* GaRhCr (No. 156): MACE-MPA-0 (machine-learned potential) lowest optical phonon at the zone centre (negative if imaginary) 122.8 cm⁻¹
* C₅FeS₅ (No. 15): rVV10 lowest optical phonon at the zone centre (negative if imaginary) 31.11 cm⁻¹
* MgCs₂Si (No. 63): PET-OMat-S (machine-learned potential) lowest optical phonon at the zone centre (negative if imaginary) 35.32 cm⁻¹
* MnGeO₃ (No. 155): SevenNet-l3i5 (machine-learned potential) (remark: not the ground state) lowest optical phonon at the zone centre (negative if imaginary) 112.5 cm⁻¹